Calculated properties

beta-silicon nitride, point defect N_Si, N↑ − N↓ equivalent to 1 μB at q = 0 and 0 μB at q = -1, higher-lying local minimum at q = -1 / DD-r2SCAN (remark: such values missed their lab check) / relaxation energy (charge 0, from the geometry of charge -1): 0.76 eV / Huang Rhys factor (charge 0, from the geometry of charge -1): 12 / effective phonon energy (charge 0, along the 0/-1 configuration coordinate): 55 meV / relaxation energy (charge -1, from the geometry of charge 0): 0.71 eV / Huang Rhys factor (charge -1, from the geometry of charge 0): 12 / effective phonon energy (charge -1, along the 0/-1 configuration coordinate): 51 meV
AlN (aluminum nitride), point defect N_Al, N↑ − N↓ equivalent to 2 μB at q = -2 and 1 μB at q = -3, higher-lying local minimum at q = -3 / HSE (remark: such values missed their lab check) / relaxation energy (charge -2, from the geometry of charge -3): 1.25 eV / Huang Rhys factor (charge -2, from the geometry of charge -3): 33 / effective phonon energy (charge -2, along the -2/-3 configuration coordinate): 33 meV / relaxation energy (charge -3, from the geometry of charge -2): 1.60 eV / Huang Rhys factor (charge -3, from the geometry of charge -2): 22 / effective phonon energy (charge -3, along the -2/-3 configuration coordinate): 69 meV
monoclinic hafnium oxide (P2₁/c, monoclinic), point defect Re_Hf, N↑ − N↓ equivalent to 1 μB at q = -2 and 0 μB at q = -3, higher-lying local minimum at q = -2 / DD-r2SCAN (remark: one charge is never the lowest (negative U); such values missed their lab check) / relaxation energy (charge -2, from the geometry of charge -3): 0.92 eV / Huang Rhys factor (charge -2, from the geometry of charge -3): 25 / effective phonon energy (charge -2, along the -2/-3 configuration coordinate): 29 meV / relaxation energy (charge -3, from the geometry of charge -2): 0.89 eV / Huang Rhys factor (charge -3, from the geometry of charge -2): 23 / effective phonon energy (charge -3, along the -2/-3 configuration coordinate): 31 meV
InGaZnO₄ (IGZO) (P2/m, monoclinic), Hᵢ–Sn_Ga pair, no cation disorder, net spin moment 1 μB in charge state +1 and 0 μB in charge state 0, charge state 0 being a metastable configuration / HISS (remark: one charge is never the lowest (negative U); the pair isn't bound at some charges; from an extrapolated curve; such values missed their lab check) / relaxation energy (charge 0, from the geometry of charge +1): 1.37 eV
4H-silicon carbide, point defect Pd_Si, at the h site of Si, total magnetic moment 2 μ_B for q = 0 and 3 μ_B for q = -1 / r²SCAN (remark: such values missed their lab check) / relaxation energy (charge 0, from the geometry of charge -1): 0.24 eV / Huang Rhys factor (charge 0, from the geometry of charge -1): 3.4 / effective phonon energy (charge 0, along the 0/-1 configuration coordinate): 59 meV / relaxation energy (charge -1, from the geometry of charge 0): 0.26 eV / Huang Rhys factor (charge -1, from the geometry of charge 0): 3.5 / effective phonon energy (charge -1, along the 0/-1 configuration coordinate): 63 meV
alpha-quartz silica (P3₂21, trigonal), V_O–S_O pair, N↑ − N↓ equivalent to 1 μB at q = -1 and 0 μB at q = -2, higher-lying local minimum at q = -1 / HISS (remark: the same atoms are lower as another defect; it has rearranged away from the named sites; such values missed their lab check) / relaxation energy (charge -1, from the geometry of charge -2): 3.30 eV / relaxation energy (charge -2, from the geometry of charge -1): 2.35 eV
zinc-blende SiGe (F-43m), Nb on Si's site, an ordered alloy, net spin 1 μB at charge 0 and 2 μB at charge -1 / HSE (remark: such values missed their lab check) / relaxation energy (charge 0, from the geometry of charge -1): 0.03 eV / Huang Rhys factor (charge 0, from the geometry of charge -1): 1.7 / effective phonon energy (charge 0, along the 0/-1 configuration coordinate): 19 meV / relaxation energy (charge -1, from the geometry of charge 0): 0.03 eV / Huang Rhys factor (charge -1, from the geometry of charge 0): 1.7 / effective phonon energy (charge -1, along the 0/-1 configuration coordinate): 19 meV
monoclinic gallium oxide, V_O–V_O pair, first O site 3-coordinate by Ga, mean 1.91 Å, second O site 3-coordinate by Ga, mean 1.87 Å, spin-only moments 0 μB (charge +2) and 1 μB (charge +1) / DD-r2SCAN (remark: one charge is never the lowest (negative U); such values missed their lab check) / relaxation energy (charge +2, from the geometry of charge +1): 1.32 eV / Huang Rhys factor (charge +2, from the geometry of charge +1): 60 / effective phonon energy (charge +2, along the +2/+1 configuration coordinate): 18 meV / effective phonon energy (charge +1, along the +2/+1 configuration coordinate): 20 meV